Simulation summary

At the r²SCAN level, ZrTi₃Sb₂P₂ (space group P3m1) shows a theoretical Eg (with SOC) of 0.00 eV.
At the r²SCAN level, LaRh2SbP (space group P4/nmm) shows a N(EF) of 0.44 per eV per atom.
At the r²SCAN level, MgZrPd6 (space group P4/mmm) shows a G of 58.9 GPa, a Young's modulus of 157 GPa, a Poisson's ratio (μ) of 0.33, a ρ of 10 g/cm^3, a hydrostatic bulk modulus of 159 GPa and a universal anisotropy of 1.4.
At the r²SCAN level, Zr2Pd2AgAuIn2 (space group P-4m2) shows a cell volume per atom of 19 Å3/atom.
At the r²SCAN+rVV10 shifted to the HSE06 gap level, ZrSnSe₃S (space group Pmn2₁) shows a n∞ of 3.17, a clamped-ion dielectric permittivity ε(∞) of 10.0, an index of refraction n for 589 nm light of 3.84, a long-wavelength birefringence of 0.431, a birefringence Δn at 589 nm of 1.598 and a direct absorption edge (α = 1 μm⁻¹) of 1.13 eV.
At the r²SCAN level, CaLa₅Ga₃ (space group P6₃/mcm) shows a spectral width of the indefinite-permittivity range of 0.00 eV and an absorptive part ε2 of the interband dielectric function averaged from 800 to 2500 nm of 40.
According to r²SCAN+rVV10 shifted to the HSE06 gap, C₂H₈N₁₀O₂ (space group P2₁/c) has a direct absorption edge (α = 1 μm⁻¹) of 4.58 eV, a theoretical absorption edge offset above Eg of 0.29 eV, a direct absorption edge (α = 10 μm⁻¹) of 4.58 eV, a direct absorption coefficient at 589 nm of 0.00 per μm and a maximum theoretical PV efficiency for a 0.5-micrometer-thick absorber (direct absorption only) of 0.0 %.
At the r²SCAN level, PuP₂ClO₈ (space group C2/m) shows a first-neighbor distance r(P–O) of 1.52 angstrom, a first-neighbor distance r(Cl–O) of 1.86 angstrom and a first-neighbor distance r(Pu–O) of 2.20 angstrom.
According to r²SCAN shifted to the HSE06 gap, CsNa₂BO₃ (space group Pmmn) has a refractive index along the a axis at 589 nm of 1.67, a b-axis refractive index at 589 nm of 1.65 and a refractive index along the c axis at 589 nm of 1.67.
At the r²SCAN level, Nb₃Ru₃Pd₂ (space group Pmmm) shows a R at λ = 450 nm of 59 %, a R at λ = 550 nm of 65 %, a R at λ = 633 nm of 64 % and a R at λ = 650 nm of 64 %.
At the r²SCAN+rVV10 level, AgCuIn2Te2Se2 (space group C2) shows a number of electrons in occupied 5p states per In atom of 1.6, a number of electrons in occupied 5s states per Te atom of 1.7, an occupied Te 5s band center relative to the valence band maximum of -11.45 eV, a number of electrons in occupied 5p states per Te atom of 4.5, an occupied Te 5p band center relative to the valence band maximum of -2.90 eV and a number of electrons in occupied 4p states per Se atom of 4.7.
According to HSE, Tl4La3CeSe8 (space group R-3m) has a theoretical energy band gap of 2.0 eV.
According to r²SCAN, Sc4AuZnGa2 (space group R-3m) has a theoretical Eg (with SOC) of 0.00 eV.
At the r²SCAN level, TaCr3Pt12 (space group P4/mmm) shows a net spin moment μS from a spin-orbit calculation of 9.35 μB per formula unit.
According to r²SCAN, Ca5Mg2Zn (space group Pbam) has an absolute value of the nuclear quadrupole coupling constant of zinc of 9.16 MHz and a highest NQR transition frequency for Zn of 2.75 MHz.
According to r²SCAN, Rb2ZrO3 (space group Cmcm) has a distance to the convex hull of 0.0 meV/atom, an E_coh per atom of 5.28 eV atom⁻¹ and a ρ of 4.39 g/cm^3.
According to r²SCAN+rVV10 shifted to the HSE06 gap, K₂InBiO (space group P2₁/m) has a b-axis refractive index at 589 nm of 3.07, an index of refraction at 589 nm for light polarized 22° from the c-axis of 2.66 and a refractive index at 589 nm for light polarized at 45° to a of 3.25.
At the r²SCAN level, Sc3Ir2Si4 (space group C2/m) shows a plasma frequency ωp of 2.82 eV, a √⟨v_F²⟩ of 3.26 ×10⁵ m/s, a ρ·λ of 21.8 ×10⁻¹⁶ Ω m², a smallest intraband plasma frequency of 1.95 eV, a Drude plasma energy (maximum over directions) of 3.29 eV and a product of resistivity and electron mean free path along the most favourable axis of 17.5 ×10⁻¹⁶ Ω m².
According to r²SCAN+rVV10, Y₆Si₂Te₃Se (space group C2/m) has a Vzz at the Si nucleus of 0.24 ×10²¹ V/m², an asymmetry parameter η of the Si EFG tensor of 0.14, a Vzz at the Se nucleus of -1.23 ×10²¹ V/m² and an asymmetry parameter η of the Se EFG tensor of 0.77.
According to r²SCAN, ScNb₂Mn₃ (space group P4/mmm) has an orbital-resolved DOS at EF for Sc 3d (eV⁻¹ per Sc atom) of 0.83, an orbital-resolved DOS at EF for Nb 4d (eV⁻¹ per Nb atom) of 0.62 and an orbital-resolved DOS at EF for Mn 3d (eV⁻¹ per Mn atom) of 0.49.
According to r²SCAN, K₂CAsPO₇ (space group P2₁/m) has a distance to the convex hull of 34 meV/atom, an E_coh per atom of 4.87 eV atom⁻¹ and a ρ of 2.53 g/cm^3.
At the r²SCAN level, SrZn₂Al₄ (space group Cmmm) shows a cell volume per atom of 19 Å3/atom.
At the r²SCAN level, TiTaNb₃ (space group C2/m) shows a number of electrons in occupied 3d states per Ti atom of 2.7, a barycentre of the filled part of the Ti 3d band referenced to the Fermi energy of -1.25 eV, a number of electrons in occupied 5d states per Ta atom of 4.0, a barycentre of the filled part of the Ta 5d band referenced to the Fermi energy of -1.70 eV, a number of electrons in occupied 4d states per Nb atom of 4.4 and a barycentre of the filled part of the Nb 4d band referenced to the Fermi energy of -1.63 eV.
According to r²SCAN, ScHfPt₄Si₂ (space group Amm2) has an elastic modulus c11 of 426 GPa, an elastic modulus c12 of 153 GPa, an elastic modulus c13 of 110 GPa, an elastic modulus c22 of 292 GPa, an elastic modulus c23 of 164 GPa and an elastic modulus c33 of 298 GPa.